Computed values

r²SCAN on HSE06 geometries gives Nb_{Zr}-C_{O} in monoclinic ZrO2 (P2_1/c) (charge -2, spin 1/2, on the O site with 4 Zr at a mean 2.21 Å, about C1 symmetry, nucleus: O with 2 Zr at 2.05 to 2.12 Å and 1 Nb at 2.10 Å, 2.1 Å from the atom with the most spin) (remark: in a test radical the isotropic part was over 25% off the all-electron value) a Fermi contact hyperfine coupling a_iso of ¹⁷O of 0.25 MHz and an anisotropic part b of the ¹⁷O hyperfine interaction (A∥ = a_iso + 2b) of -1.83 MHz.
r²SCAN on HSE06 geometries predicts that Sn_{Hf}-Lu_{Hf} in monoclinic HfO2 (P2_1/c) (charge +1, spin 1, about C1 symmetry, nucleus: O with 3 Hf at 2.03 to 2.16 Å, 2.79 Å from the atom with the most spin) (remark: in a test radical the isotropic part was over 25% off the all-electron value) has a Fermi contact hyperfine coupling a_iso of ¹⁷O of -5.07 MHz and an anisotropic part b of the ¹⁷O hyperfine interaction (A∥ = a_iso + 2b) of -5.45 MHz.
HSE06 predicts that a Be_{Al} center in α-Al2O3 (R-3c) (charge 0, spin 1/2, about C1 symmetry, nucleus: O with 3 Al at 1.87 to 2.00 Å, with the most spin) has a Fermi contact hyperfine coupling a_iso of ¹⁷O of -51.8 MHz, an anisotropic part b of the ¹⁷O hyperfine interaction (A∥ = a_iso + 2b) of -120 MHz, an oxygen-17 quadrupole coupling constant (QCC) of -12.8 MHz, an electric field gradient asymmetry parameter of 0.22, a spin density integrated over the atom's Voronoi cell of 0.772 electrons and a PAW-sphere s spin population of the atom of 0.012 electrons.
r²SCAN on HSE06 geometries predicts that Ti_{Hf}-La_{Zr} in ordered Hf0.5Zr0.5O2 (Pc) (polar orthorhombic phase, Hf and Zr in alternate (001) planes, charge -2, spin 1/2, about C1 symmetry, nucleus: O with 1 Ti at 1.92 Å, 1 Hf at 2.03 Å and 1 La at 2.40 Å, 1.92 Å from the atom with the most spin) (remark: in a test radical the isotropic part was over 25% off the all-electron value) has a Fermi contact hyperfine coupling a_iso of ¹⁷O of 5.36 MHz and an anisotropic part b of the ¹⁷O hyperfine interaction (A∥ = a_iso + 2b) of -1.48 MHz.